r2SCAN+rVV10 run on (101)-oriented SiO2 in the alpha-cristobalite phase with 4.9 surface Cl atoms per nm², etch step (*O)SiCl3 + HCl(g) → *OH + SiCl4(g) (HCl breaking the last Si-O back bond; once the site has reacted with 2 HCl), 1.63 nm² surface cell finished: product O-H bond length (new bond) = 0.97 Å